Calculated properties

an intermediate complex in the ligand exchange Al(CH3)2Cl + AlH3 → AlH(CH3)2 + AlH2Cl in the gas phase (singlet state, old and new bonds both present) was studied in ωB97X-D3(BJ), where its S − S(separated reactants) at 298 K and 1 bar equals -155.3 J/(mol K), its interatomic distance of the additional Al···Al contact between the reactants equals 2.81 Å, its bond order from Mayer analysis of the extra Al···Al contact between the two reacting species equals 0.19 and its sum of Hirshfeld charges on the atoms of the first reactant equals 0.05 e.